Simulation summary

Ga₄Al₂P₃Sb₃ (No. 115), at the lattice parameters of Ga₄Al₂P₃As₃ by DFT (PBE) => hole eff. mass (directional harmonic avg.) 0.173 mₑ
TiNiZn2 (Fm-3m) by PW91 => near-Fermi-level density of states (DOS, window half-width ≈ 0.2 eV) 0.539 states/eV per atom, average v_F 2.804 10⁵ m/s